## polar orthorhombic HfO2 (space group 29) with cation-site La at 6.25% and compensating O vacancies on 1.56% of the O sublattice, (001) film at 0% biaxial strain, one quasi-random Hf30La2O63 cell
r2SCAN+rVV10 results
mean Born effective charge of La: 4.29 e
mean Born effective charge of Hf: 5.18 e
mean Born effective charge of O: -2.60 e